DFT results

Formula & Symmetry & Method & Exfoliation energy without the dispersion term [meV/Å²] \\
\hline
CsRu$_{4}$S$_{2}$Ta$_{8}$ & Cmcm & r2SCAN+rVV10 & 13.8 \\
ScGaS3 & P31c & r2SCAN+rVV10 & 7.9 \\